Computed values

A15 Cr3Pt (Pm-3n)
functional: optB86b-vdW
remark: doubtful: it includes the strain energy of another functional's geometry
E_form: -0.01 eV per atom